{"formula": "Mg5Rh4Pd", "sg": "P4/mmm", "xc": "r2SCAN", "heat of formation [eV/atom]": -0.53}